wurtzite GaN, point defect La(Ga) by DD-RSH-CAM => shortest La–N bond length, q = +1 2.24 angstrom, La displacement from the ideal lattice site, charge state +1 0.21 angstrom, shortest La–N bond length, q = 0 2.25 angstrom, La displacement from the ideal lattice site, charge state 0 0.03 angstrom
Al7BN8 (Cm, no. 8), point defect La(B), an ordered alloy by DD-RSH-CAM (remark: this charge state isn't settled) => shortest La–N bond length, q = +2 2.26 angstrom, La displacement from the ideal lattice site, charge state +2 0.17 angstrom, shortest La–N bond length, q = +1 2.29 angstrom, La displacement from the ideal lattice site, charge state +1 0.09 angstrom, shortest La–N bond length, q = 0 2.31 angstrom, La displacement from the ideal lattice site, charge state 0 0.11 angstrom